First-principles data

Compound  Case  Functional  Remark  Result
a-In–Ga–Zn–O with cation ratio In:Ga:Zn = 2:1:3  In atom (bonded to 6 O; 3.96 Å from the defect) at interstitial H (charge -1; as H on metal; nearest metals Zn at 1.6 Å, Zn at 1.7 Å, In at 2.9 Å, In at 3.1 Å and Zn at 3.3 Å)  r2SCAN  such values missed their lab check, which had only other elements; a learned potential made the glass; usually not the lowest form at this charge  C_Q (e²qQ/h) of ¹¹⁵In 284 MHz; EFG asymmetry parameter η 0.38
clean Mo(110)  reaction [C4H9O3P]H* + MoOCl4 → [C4H9O3P]MoOCl3* + HCl at a full inhibitor layer of butylphosphonic acid (bound by BuPO3H2 → PC4H10O3* + ½ H2; 5.9 per nm²), in-plane cell area 1.54 nm², pressure of the gas 10 Pa  transition-state theory on rev-vdW-DF2//r²SCAN+rVV10  not checked against measurements; each molecule is taken to wait as the bound ion; from a constrained structure, not a true saddle; its electronic state is in doubt; with estimated vibrations  log10 of the reactive sticking coefficient at 400 °C -31.7
interstitial Ag in amorphous Ta75Si25  geometry-optimized from the largest cavities, site average  PBEsol on r²SCAN geometries  the same calculation in r2SCAN missed its lab check; a learned potential made the glass; some hops end in hardly any well; some hops don't start from their lowest state; single hops understate the barrier to diffusion  single-hop diffusion barrier, easiest hop 1.03 eV; saddle-point solution energy of the lowest-barrier hop vs. bulk Ag 3.19 eV
m-ZrO2(-111) hydroxylated with 4.5 bridging OH nm⁻²  reaction O-H* + Hf(NMe2)4 → O-Hf(NMe2)3* + HNMe2 (Hf(NMe2)4 = tetrakis(dimethylamido)hafnium), in-plane cell area 1.33 nm², pressure of the gas 10 Pa  transition-state theory on r²SCAN+rVV10  this method missed its lab check on sticking probabilities; includes a rearrangement of the surface  log10 of the site-normalized net reaction rate in s⁻¹ at 150 °C, with competing channels neglected 4.1; log10 of the site-normalized net reaction rate in s⁻¹ at 250 °C, with competing channels neglected 4.1; log10 of the site-normalized net reaction rate in s⁻¹ at 350 °C, with competing channels neglected 4.0; log10 of the site-normalized net reaction rate in s⁻¹ at 450 °C, with competing channels neglected 4.0
gas-phase addition Mo((CH3)3CN)2(N(CH3)2)2 + H2 → MoH((CH3)3CNH)((CH3)3CN)(N(CH3)2)2  -  PBE0-D3(BJ)//ωB97X-D3(BJ)  not checked against measurements  enthalpy of the singlet transition state relative to the separated reactants at 298 K 145.9 kJ mol⁻¹
gaseous BF2Br  name: bromodifluoroborane  ωB97M-V without VV10//ωB97X-D3(BJ)  -  magnitude of the dipole moment 0.31 D; mean static electronic polarisability 5.31 Å3
TiF4* dissociation to TiF3* + F* over Ti-precovered (17.6 nm⁻²), Si-terminated C54-TiSi2(111)  A = 1.36 nm²  rev-vdW-DF2  the saddle has no imaginary mode on a rigid slab  r(Ti···F) of the scissile bond in the transition structure 2.21 Å; q_ads(TS), net Bader charge -1.83 e; change in forward activation energy on including zero-point energy -0.01 eV
gas-phase SiH4 activation by RhCl(PF3) through oxidative addition to yield RhH(SiH3)Cl(PF3)  -  PW6B95-D3(BJ)//ωB97X-D3(BJ)  the same calculation in ωB97M-V missed its lab check on activation energies  enthalpy of the transition state at 298 K relative to the separated reactants for step 2 of 2 on the triplet pathway 47.9 kJ mol⁻¹
reaction of HF with Si(OSiH3)2(OCH3)–OSiH3 (model compound for SiO2) that cleaves the Si–O linkage in aqueous solution  3 additional explicit water molecules, 1 M etchant, associative mechanism  ωB97M-V/SMD//B3LYP-D4  this method missed its lab check  electronic energy of the product complex relative to the isolated reactants -38.4 kJ mol⁻¹
the third transition state in the aqueous cleavage of the B-O bond of B(OH)F-OSi(OH)3 (a cluster model of borosilicate glass) by HF  3 further explicit waters, etchant at 1 mol/L, associative path; at this point: B-O breaks  ωB97M-V/SMD//B3LYP-D4  -  Wiberg index of the scissile B–O bond to the leaving group 0.18; intrinsic atomic orbital partial charge on the central boron atom 1.09 e; IAO charge on the leaving O -0.88 e
4H-SiC  V_C–P_Si, 4H polytype, charge 0, spin 1/2, on the quasi-cubic site of C and the quasi-cubic site of Si, about Cs symmetry, nucleus: Si with 4 C at 1.88 to 1.89 Å, 3.06 Å from the atom with the most spin, mean of 2 alike  HSE06  the isotropic part lacks core polarization  A_iso(²⁹Si) -30.5 MHz; ²⁹Si anisotropic HFCC A_aniso (A∥ = A_iso + 2A_aniso) -2.26 MHz
orthorhombic antipolar Hf0.5Zr0.5O2 (space group No. 61, Pbca) containing aluminum on 6.25% of its cation sites and charge-balancing oxygen vacancies on 1.56% of its O sites  zero external stress, random alloy modelled by one Hf15Zr15Al2O63 SQS  r2SCAN  not checked against measurements  energy relative to the polar orthorhombic Pca2_1 phase 4.3 meV per formula unit